Simulation summary

crystal & symmetry & system & functional & remark & result \\
\hline
B2 CoFe & Pm$\bar{3}$m, no. 221 & biaxially strained by -1.2% in the (001) plane & PET-OMat-S (machine-learned potential) & without LO-TO splitting & maximum zone-center phonon frequency (no LO-TO splitting) 244 cm-1 \\
hexagonal GaYN$_2$ & P$\bar{6}$m2, no. 187 & - & PBE & - & polycrystalline shear modulus in the Voigt-Reuss-Hill approximation 48.37 GPa; E$_{Hill}$ 128.2 GPa; elastic tensor component C$_{11}$ 172.6 GPa; elastic tensor component C$_{12}$ 126.9 GPa; elastic tensor component C$_{13}$ 72.52 GPa; elastic tensor component C$_{33}$ 211.2 GPa \\
BiInSTe$_2$ & - & freestanding sheet & PBE & doubtful & valence band maximum below the vacuum level 5.03 eV \\
tetragonal In$_2$S$_2$Te & I4$_1$md, no. 109 & - & SevenNet-0 (machine-learned potential) & without LO-TO splitting & maximum zone-center phonon frequency (no LO-TO splitting) 306 cm-1 \\
LiSbTe2 & P-3m1 & -1% uniaxial strain along [0001] & vdW-DF-cx & - & strain energy E$_s$ 0.440 meV atom⁻¹; σ$_{uniaxial}$ (tensile > 0) -0.455 GPa \\
monoclinic ordered GeS$_{0.5}$Se$_{0.25}$Te$_{0.25}$ & Cm, no. 8 & -1.5% uniaxial strain parallel to [001] & rSCAN & - & calculated E$_g$^dir 0.483 eV \\
monoclinic La$_2$MnAlO$_6$ & C2/m, no. 12 & - & PBEsol & - & density of states within about 0.2 eV of the Fermi energy 0.168 states/eV per atom; spin polarisation near the Fermi level 99.98 %; largest local spin magnetic moment μ$_{spin}$ 3.513 μB \\
trigonal ordered In$_{0.5}$Ga$_{0.5}$S$_{0.125}$Se$_{0.875}$ & P3m1, no. 156 & - & r²SCAN+D3(BJ) & - & unit-cell edge length a 3.860 Å; lattice constant c 32.99 Å; ρ 5.160 g/cc; average nearest-neighbor distance 2.530 Å \\